## Mg_Ga substitutional defect near the Si3N4/GaN interface, polar-face model, 3.2 Å from the Si3N4/Ga-face GaN(0001) interface (interface 1), on the GaN side
HSE06 hybrid DFT results
remark: one site in one model; shallow levels aren't counted
thermodynamically stable charge state for all Fermi levels in the GaN gap: -1 e

## gas-phase ligand-exchange reaction ScH2Br + SiH4 → ScH3 + SiH3Br
collision-limit rate theory on CCSD(T)//ωB97X-D3(BJ) results
remark: not checked against measurements; no saddle was found, and the real rate may be far lower
log10 of an upper limit on the rate constant (cm³ molecule⁻¹ s⁻¹) at 100 °C in the high-pressure limit: -31.1
log10 of an upper limit on the rate constant (cm³ molecule⁻¹ s⁻¹) at 200 °C in the high-pressure limit: -26.5
log10 of an upper limit on the rate constant (cm³ molecule⁻¹ s⁻¹) at 300 °C in the high-pressure limit: -23.4
log10 of an upper limit on the rate constant (cm³ molecule⁻¹ s⁻¹) at 400 °C in the high-pressure limit: -21.3

## amorphous In-Ga-Zn oxide (In:Ga:Zn = 10:1:1), In atom (bonded to 6 O and 1 H; to 6 O without the defect; 1.92 Å from the defect) at interstitial H (charge -1; as H on metal; nearest metals Zn at 1.8 Å, In at 1.9 Å, In at 2.9 Å, In at 3.3 Å and In at 3.4 Å)
LAK on r²SCAN geometries results
remark: such values missed their lab check, which had only other elements; a learned potential made the glass; the structure isn't a minimum in HSE06; usually not the lowest form at this charge
C_Q (e²qQ/h) of ¹¹⁵In: 177 MHz

## Ga vacancy point defect near the junction of GaN(0001) and Al0.25Ga0.75N lattice-coherent with it in the plane, 1.0 Å into GaN off interface 1, the Ga polar face (0001) of GaN abutting Al0.25Ga0.75N, 4 N bonds, Fermi level at the valence-band edge of GaN, Ga referenced to α-Ga
r2SCAN meta-GGA results
remark: one site in one model; the defect moves or rebonds away from this site; not checked against measurements
defect formation energy in charge state +3: 7.19 eV
defect formation energy in charge state +2: 7.53 eV

## reaction Ni(Me-amd)2* → Ni(Me-amd)* + Me-amd* on Al/Ni-terminated NiAl(110) precovered with 2.4 Me-amd per nm², 1.64 nm² cell, Me-amd: N,N'-dimethylacetamidinate
optB88-vdW//rev-vdW-DF2 results
remark: the same calculation in rev-vdW-DF2 missed its lab check on clean surfaces' barriers; an adsorbed state may be short-lived; the barrier may be far too high, as the path may not begin at the reactant's lowest pose; the saddle has no imaginary mode on a rigid slab
forward barrier Ea,fwd, referenced to the adsorbed reactant: 0.55 eV

## MgO (Fm-3m), Ge on Mg's site, charge +1, spin 1/2, about Oh symmetry, nucleus: Mg with 6 O at 2.07 to 2.15 Å, 4.24 Å from the atom with the most spin, mean of 6 alike
HSE06 hybrid DFT results
remark: this charge is never the stable one
magnesium-25 quadrupole coupling constant eQV_zz/h: 1.95 MHz
quadrupole asymmetry parameter: 0.00
net spin within the atom's Voronoi cell: 0.009 electrons
integrated s spin density inside the atomic PAW sphere: 0.002 electrons
p contribution to the site's PAW-sphere spin magnetisation: 0.002 electrons
d-orbital spin population in the atom's PAW sphere: 0.001 electrons

## a-Al2O3/a-In3GaZn2O8 stack, O atom (bonded to 3 Al at 1.83 to 1.93 Å; 4.7 Å from the defect's centre; 4.0 Å into the amorphous Al2O3 from the interface) at an O vacancy (charge +2; 0.4 Å into the amorphous Al2O3 from the interface) in a stack
r²SCAN ΔSCF on HSE06 geometries results
remark: atoms' shifts narrowly missed their lab check; one small model of the interface; includes a wider rearrangement of the stack; not converged with the cell's size
defect-induced shift in the O 1s binding energy of the same atom: 1.45 eV

## aqueous In-N scission with F⁻ as the etching species (In(NH2)2(NH3)-NHIn(NH2)2(NH3) cluster for InN), microsolvated by 3 extra waters, 1 mol/L etchant, metal binds the entering ligand first
LC-ωPBE-D3(BJ)/SMD//B3LYP-D4 results
remark: this method missed its lab check; includes the metal's uptake of water; the metal may hold too few waters; forms with a further bridge, which can be much lower, were left out
G(reactant complex) − G(separated reactants) at 25 °C: -102.7 kJ mol⁻¹
activation free energy from the separated reactants to the first transition state (In–F bond formation) at 25 °C: -62.7 kJ mol⁻¹
ΔG of the intermediate vs. separated reactants (bond intact, new ligand other than H2O on the metal, 25 °C): -81.8 kJ mol⁻¹
free energy of the second transition state (In–N bond breaking) relative to the isolated reactants at 25 °C: -51.8 kJ mol⁻¹
Gibbs energy ΔG of the post-reactive complex relative to the reactants at infinite separation (25 °C): -71.0 kJ mol⁻¹

## wurtzite GaN, sulfur at the nitrogen position next to the hydrogen interstitial (S_N–H_i), μ_tot(q = +2) = 0 μB, μ_tot(q = +1) = 1 μB
HISS results
remark: one charge is never the lowest (negative U); the pair isn't bound at some charges; such barriers missed their lab check, and real ones can be far lower
classical activation energy for hole capture at charge +1, from the CC diagram: 2.05 eV

## a-Ga-Zn-O (cation ratio Ga:Zn = 1:1), O atom (bonded to 2 Ga and 1 Zn at 1.86 to 1.87 Å), defect-free, melt-quenched sample 6
LAK on r²SCAN geometries results
remark: such values missed their lab check; a learned potential made the glass
electric quadrupole coupling constant C_Q of the O-17 nucleus: 4.76 MHz

## aqueous [Ge(C2H3NO2)(OH)3]⁻, trigonal bipyramidal, singlet, ligand bound by 1 O on N and 1 carbonyl O; ligand, in any protonation state: acetohydroxamate
B3LYP-D4/C-PCM with no outer waters results
largest harmonic wavenumber: 3806 cm⁻¹

## monoclinic ScAl7N8 (Cm), cerium at the aluminum position (CeAl), alloy with ordered site occupancy, 2a crystallographic site with 4 adjacent nitrogen atoms, 1.91 Å away on average
DD-RSH-CAM results
remark: not checked against measurements
ZPL (h⁺ capture at q = 0): 3.08 eV
E_rel (h⁺ capture at q = 0): 0.89 eV
average phonon energy ⟨ħω⟩ for hole trapping at a defect of charge 0: 79 meV
Huang–Rhys factor S (lower bound, hole capture, q = 0): 11.2
ΔEb (classical, nonradiative hole capture, q = 0): 1.34 eV
photoluminescence peak energy for radiative recombination of a valence-band hole with the defect in charge state 0: 2.19 eV

## a-In-Ga-O (cation ratio In:Ga = 2:1), O atom (bonded to 3 In and 1 Ga; 3.63 Å from the defect) at interstitial H (charge -1; as H on metal; nearest metals In at 1.9 Å, In at 2.0 Å, In at 2.3 Å, Ga at 3.2 Å and In at 3.3 Å)
r2SCAN meta-GGA results
remark: such values missed their lab check; a learned potential made the glass; usually not the lowest form at this charge
electric quadrupole coupling constant C_Q of the O-17 nucleus: 2.27 MHz
η (EFG): 0.82

## monoclinic ZrO2, hafnium at the zirconium position next to yttrium at the zirconium position (HfZr–YZr), charge +1, spin 1, about C1 symmetry, nucleus: Y with 7 O at 2.17 to 2.37 Å, part of the defect, 2.37 Å from the atom with the most spin
HSE06 hybrid DFT results
remark: the isotropic part lacks core polarization
yttrium-89 principal hyperfine coupling closest to zero: 2.15 MHz
⁸⁹Y HFC principal value (middle in magnitude): 2.68 MHz
⁸⁹Y principal hyperfine coupling constant (largest in magnitude): 2.93 MHz

## interstitial H near the HfO2/In-terminated InP(001) interface, 4.5 Å into the InP from interface 2, the lower cation-terminated (001) face of InP against HfO2, bonded to 1 H at charge +1, bonded to 1 In at charge -1
TASK results
remark: one site in one model; one charge is only metastable; the defect moves or rebonds away from this site; its depth differs with its charge; the same calculation in HSE06 missed its lab check
+1/0 trap level above the InP valence band edge: 3.58 eV
+1/-1 trap level above the InP valence band edge: 2.11 eV

## NH2 adsorbed on Ru(0001) precovered with 1.9 Me-amd per nm², 1.59 nm² cell, Me-amd: N,N'-dimethylacetamidinate
r²SCAN+rVV10//rev-vdW-DF2 results
remark: the same calculation in rev-vdW-DF2 missed its lab check on clean surfaces
formation energy relative to NH3(g) and H2(g): -0.56 eV

## Ta3N5 (Cmcm), Pd on Ta's site, on the 4c site with 6 N neighbours at a mean 2.08 Å
G0W0@r²SCAN + r²SCAN relaxation energies results
remark: a lower state may be missing; less sure for a partly filled d or f shell; not converged with the cell's size; not checked against measurements
(−1/−2) thermodynamic transition level above the valence band edge: 1.29 eV
(−2/−3) thermodynamic transition level above the valence band edge: 1.53 eV

## InAlP2 (P-4m2) with Be on 6.25% of the In sites (6.8×10²⁰ cm⁻³), ordered alloy, periodic array of neutral dopants, at the undoped r2SCAN lattice, no spin-orbit coupling
TASK on r²SCAN geometries results
remark: the same calculation in HSE06 missed its lab check
optical effective mass of the undoped host at the same hole concentration in the rigid-band approximation: 0.646 m₀
unscreened intraband plasma energy ħω_p of the dopant-free host with the Fermi level rigidly shifted to the same hole density: 1.21 eV

## hydroxyl-terminated wurtzite ZnO(0001) with bridging OH at a surface density of 5.6 nm⁻², O atom (in C9H21O3Ti; bonded to C and Ti, and to Zn of the surface) of the adsorbed product of the step O-H* + Ti(OiPr)4 → O-Ti(OiPr)3* + iPrOH, adsorbed at an areal density of 0.92/nm²
r²SCAN ΔSCF on r²SCAN+rVV10 geometries results
remark: its lab check passed, but had no case like this; the slab has an unscreened polarization field; the slab's own field lowers the top's lines by roughly 0.2 eV against the substrate's; the product may have lower forms
O 1s core-level binding energy (CLBE, from the surface's pre-adsorption vacuum level, aligned to one measured peak): 534.11 eV
EB(O 1s) − EB(substrate O 1s): 0.83 eV
O 1s BE shift from the substrate line (initial-state part only): 0.09 eV

## Σ11 (332)[1-10] symmetric tilt grain boundary in bcc Mo, tensile loading along the GB normal, 0 K, lateral cell constrained, 38 sites, minimum in-plane width 4.5 Å, GBs 13 Å apart
r2SCAN meta-GGA results
remark: not checked against measurements
relative change in ideal tensile strength versus bulk loaded along the same direction in the primitive cell: -40.6 %

## bare (111)-oriented platinum surface, surface Pt atom (bonded to 9 Pt, and to C of the adsorbate; 0.1 Å above the adsorbate-free surface's top heavy atom; one of 3 alike) beside the adsorbed product of the step Pt(MeCp)Me3 → C9H15Pt* + H* (Pt(MeCp)Me3 dissociates at a C-H bond of the ring's methyl), adsorbed at an areal density of 0.94/nm²
RPBE ΔSCF on r²SCAN+rVV10 geometries results
remark: its lab check passed, but had no case like this; the program warned about the relaxation's electronic state; the product may have lower forms
Pt 4f7/2 binding energy (referenced to the Fermi level, calibrated to one measured line): 71.04 eV
EB(Pt 4f7/2) − EB(substrate Pt 4f7/2): -0.02 eV

## single Au atom adsorbed at an A-type, square-microfaceted step of Os(0001)
transition-state theory on r²SCAN+rVV10 results
remark: this method missed its lab check on barriers
Γ_hop per path for step descent at 25 °C: 1e+10 s⁻¹
Γ_hop per path for step descent at 100 °C: 2.6e+10 s⁻¹

## an Al vacancy near the interface of pseudomorphic Al0.5Ga0.5N on GaN(0001), 1.6 Å into the Al0.5Ga0.5N from interface 1, the Ga face, (0001), of GaN against Al0.5Ga0.5N, at a site bonded to 4 N
HSE06 hybrid DFT results
remark: one site in one model; this method missed its lab check
U_eff (q = -1): 0.39 eV
U_eff (q = -2): 0.37 eV

## zinc-blende GaAs (F-43m), Ir on Ga's site, charge +1, 1 unpaired electron, no free-carrier scattering, 1e20 defects/cm³
PBEsol (partly with r²SCAN force constants) + T-matrix and Boltzmann transport results
remark: the same calculation in r2SCAN missed its lab check on dopants that give free carriers; leaves out scattering by the defect's spin or reorientation; rough, as its electronic state depends on the k-points
mean phonon-defect scattering rate at 0.5 THz (mass perturbation only): 0.047 ns⁻¹
mean phonon-defect scattering rate at 1 THz (mass perturbation only): 1.5 ns⁻¹
mean phonon-defect scattering rate at 1.5 THz (mass perturbation only): 47 ns⁻¹
mean phonon-defect scattering rate at 2 THz (mass perturbation only): 39 ns⁻¹
mean phonon-defect scattering rate at 3 THz (mass perturbation only): 22 ns⁻¹
mean phonon-defect scattering rate at 4 THz (mass perturbation only): 13 ns⁻¹

## HfZrO4 (Pc), Ta on Hf's site next to a vacancy of O, polar orthorhombic phase, Hf and Zr in alternate (001) planes, charge -2, spin 1/2, on the O site with 1 Hf and 2 Zr at a mean 2.11 Å, about C1 symmetry, nucleus: O with 2 Zr at 2.03 to 2.16 Å and 1 Hf at 2.09 Å, 3.61 Å from the atom with the most spin
DD-PBE0 on HSE06 geometries results
remark: the sign means little, as η is near 1
¹⁷O quadrupole coupling constant: 1.12 MHz

## gas-phase reaction In(CH3)F2 + HF → InF3 + CH4
transition-state theory with Eckart tunneling on CCSD(T)//ωB97X-D3(BJ) results
remark: the same calculation in ωB97M-V missed its lab check on rates; its basis overbinds saddles with such heavy atoms, so the barrier is probably too low
log10(k∞/cm³ molecule⁻¹ s⁻¹) at 100 °C: -22.1
log10(k∞/cm³ molecule⁻¹ s⁻¹) at 200 °C: -20.2
log10(k∞/cm³ molecule⁻¹ s⁻¹) at 300 °C: -19.0
log10(k∞/cm³ molecule⁻¹ s⁻¹) at 400 °C: -18.1

## α-cristobalite SiO2(101) with a single-silanol density of 4.9 nm⁻², band of the antisymmetric C-H stretch of CH2 bonded to C and O (one mode per cell) at the reacting site after the step O-H* + SiMe3(OEt) → O-SiMe2(OEt)* + CH4, cell area 1.6 nm²
r²SCAN+rVV10 results
remark: the product may have lower forms
mean bond length ⟨r⟩ of the stretching bonds: 1.097 Å
interatomic force constant along the bond axis, from the Cartesian Hessian: 28.8 eV/Å²

## H-terminated Si(001)-(2×1) under −1.5% in-plane strain, neutral Te atom on Si's site, 2.29 nm² surface cell
r²SCAN+rVV10 results
remark: includes a rearrangement of the surface
mean nearest-neighbour Te–host distance in the third atomic layer, below a dimer row: 2.56 Å

## Si diffusion along the coincidence interface of Cu(111) with bcc Ta(110), 14:10 interface supercell, azimuthal rotation 10.2°, misfit strain of 3.1% and -2.7% taken up by Ta
GGA-PBEsol results
remark: the same calculation in r2SCAN missed its lab check; an idealized interface
substitutional silicon energy relative to the most stable silicon state there: 0.00 eV
energy of the Si–vacancy complex on Cu sites above the most stable Si configuration there: 0.44 eV
relative energy of the Si interstitial or interstitialcy, referenced to the most stable Si state there: 1.54 eV

## a-Ga-Zn-O (cation ratio Ga:Zn = 2:1), O atom (bonded to 2 Ga at 1.78 to 1.79 Å), defect-free, melt-quenched sample 4
LAK on r²SCAN geometries results
remark: such values missed their lab check; a learned potential made the glass
electric quadrupole coupling constant C_Q of the O-17 nucleus: 4.15 MHz

## CF/monoclinic HfO2(-111) adsorption system, bare surface, coverage 0.76 per nm², reacted: split into C (on Hf and O) and F (on Hf), 1 C-F bond opened
rev-vdW-DF2//r²SCAN+rVV10 results
remark: not checked against measurements; other products may be lower
reaction energy for chemisorption from the gas, with reaction at the surface (negative = exothermic): -3.78 eV

## bare AlN(10-10) surface, Ta atom (in C8H24N4Ta; bonded to 4 N, and to N of the surface) of reacted Ta(NMe2)5 (split into C8H24N4Ta (on Al and N) and C2H6N (on Al)), adsorbed at an areal density of 0.59/nm²
r²SCAN ΔSCF on r²SCAN+rVV10 geometries results
remark: not checked against measurements; other products may be lower; less sure for a transition metal in a compound
initial-state part of the Ta 4f7/2 shift (relative to Ta bonded to 5 N in gaseous Ta(NMe2)5): 2.75 eV